Computed values

GeLiO₅Ta (No. 15)
functional: GLLB-SC
remark: doubtful
hole mass (harmonic mean over directions): 3.894 m_e

Fe₆PtNi₅ intermetallic (No. 123)
functional: GGA-PBE
density of states within about 0.4 eV of the Fermi level: 0.789 states/eV per atom
spin polarisation near the Fermi level: -50.95 %
largest spin moment on one atom: 2.709 μB